According to DD-RSH-CAM, tetragonal Rb₂CdGeS₄ (space group I4̄) has a calculated Eg^dir of 4.183 eV.

At the r²SCAN+D3(BJ) level, rhombohedral Zr₃SeS₅ (space group R3) shows a mean atomic volume of 23.3 Å^3/atom.

At the DFT-r2SCAN level, hexagonal Pd₂Si₃ (space group P6₃/mmc) shows a mean atomic volume of 15.7 Å^3/atom.

According to DFT-PBEsol, YCo2SiP (space group I4mm) has a mean atomic volume of 13.7 Å^3/atom.

According to DFT-r2SCAN, orthorhombic Sr₂AgZn (space group Amm2) has a lattice constant a of 4.577 Å, a b-axis lattice constant of 4.621 Å, a lattice parameter c of 11.97 Å, a mass density of 4.571 g/cc and a ⟨dNN⟩ of 3.031 Å.

At the DFT-PBEsol level, triclinic BeInAlTeSe₃ (space group P1) (external pressure of 1.5 GPa) shows a mean atomic volume of 24.4 Å^3/atom.

According to vdW-DF, trigonal Mg₂Cd₄Se₅Te (space group P3m1) has a harmonic average of the effective mass of holes over crystal directions of 0.313 m₀.

At the r²SCAN+D3(BJ)-ATM level, trigonal RbAgPtF₆ (space group P312) shows an average ε∞ of 2.281, a zero-frequency electronic refractive index (directional average) of 1.510 and an optical birefringence (extraordinary minus ordinary) of -0.125.